According to r2SCAN, monoclinic Cu$_2$F$_6$Y in C2/m, No. 12 has a stiffness coefficient c$_{11}$ of 72.5 GPa, a stiffness coefficient c$_{12}$ of 26.0 GPa, a stiffness coefficient c$_{13}$ of 58.7 GPa, a stiffness coefficient c$_{22}$ of 158 GPa, a stiffness coefficient c$_{23}$ of 55.7 GPa and a stiffness coefficient c$_{33}$ of 122 GPa.
According to r2SCAN+U, monoclinic F$_2$FeH$_3$K$_2$O$_8$P$_2$ in P2$_1$, No. 4 has an effective density of states in the valence band at 300 K of 1.5e+20 cm⁻³, an energy offset ΔE to the next same-spin valence band of 0.01 eV and a depth of the opposite-spin valence-band top below the VBM of 0.13 eV.
According to r2SCAN, tetragonal CuIrSi$_2$Y in I$\bar{4}$m2, No. 119 has a density of states at the Fermi level of 0.53 per eV per atom.
At the r2SCAN level, triclinic CoSn$_2$Tb in P$\bar{1}$, No. 2 shows a resistivity × MFP, worst axis of 82.2 ×10⁻¹⁶ Ω m².